At the r²SCAN+U level, the (10-10) facet of trigonal Mn<sub>2</sub>Na<sub>14</sub>O<sub>9</sub> (#147) (Na<sub>2</sub>MnO<sub>2</sub>-terminated, with NaO beneath, from the bulk band edges) shows an ionization energy of 2.90 eV.
At the hybrid DFT (HSE06) level, the (10-11) surface of Li2BeF4 (R-3) (ending in Be over Li, from the bulk band edges) shows an ionization energy of 10.19 eV.
According to hybrid DFT (HSE06), the (110) facet of monoclinic IrPtSr<sub>2</sub>O<sub>6</sub> (#12) (O-terminated, with Sr beneath, from the bulk band edges) has an ionization energy of 5.69 eV.
At the hybrid DFT (HSE06) level, the (100) facet of orthorhombic nickel(II) selenite (NiSeO<sub>3</sub>) (#62) (terminated by 2 O, with O beneath, from the bulk band edges) shows an ionization energy of 8.33 eV.
At the r²SCAN+U level, the (110) facet of orthorhombic manganic phosphate (MnPO<sub>4</sub>) (#62) (O-terminated, with O and P beneath, from the bulk band edges) shows an ionization energy of 8.94 eV.
At the DFT (r2SCAN) level, the (100) facet of cubic lanthanum aluminum oxide (terminated by half a plane of LaO, with AlO<sub>2</sub> beneath, from the bulk band edges) shows an ionization energy of 4.17 eV.
According to hybrid DFT (HSE06), the (210) facet of cubic ordered Mg<sub>0.75</sub>Zn<sub>0.25</sub>Te (#215) (Te-terminated, with MgZn beneath, from the bulk band edges) has an ionization energy of 6.21 eV.
At the DFT (r2SCAN) level, the (11-20) facet of rhombohedral NbScMg<sub>2</sub>O<sub>6</sub> (#146) (O-terminated, with 2 O beneath, from the bulk band edges) shows an ionization energy of 7.35 eV.
According to hybrid DFT (HSE06), the (110) facet of zinc-blende magnesium sulphide (MgS-terminated, with MgS beneath, from the bulk band edges) has an ionization energy of 7.21 eV.
According to r²SCAN+U, the (0 2 1) face of Rb2UF6 (Cmcm) (F termination above Rb and 3 F, from the bulk band edges) has an ionization energy of 4.53 eV.
According to DFT (r2SCAN), the (001) facet of monoclinic Au<sub>2</sub>ZnF<sub>8</sub> (#14) (F-terminated, with F and Au beneath, from the bulk band edges) has an ionization energy of 9.26 eV.
At the hybrid DFT (HSE06) level, the (001) surface of ZnGa2TeS3 (P1) (ending in half a plane of Ga over Te, from the bulk band edges) shows an ionization energy of 5.68 eV.
At the hybrid DFT (HSE06) level, the (112) surface of Zr3SiO8 (I-42m) (ending in O over O and 2 O, from the bulk band edges) shows an ionization energy of 8.06 eV.
At the DFT (r2SCAN) level, the (210) facet of cubic neodymium mononitride (NdN) (#225) (terminated by half a plane of NdN, with NdN beneath, from the bulk band edges) (remark: 4f levels left out) shows an ionization energy of 3.01 eV.
According to DFT (r2SCAN), the (100) surface of α-KHF2 (I4/mcm) (ending in half a plane of KH over F, from the bulk band edges) has an ionization energy of 7.83 eV.
According to hybrid DFT (HSE06), the (100) facet of tetragonal Ba<sub>2</sub>OTe (#129) (Ba<sub>2</sub>OTe-terminated, with Ba<sub>2</sub>OTe beneath, from the bulk band edges) has an ionization energy of 4.22 eV.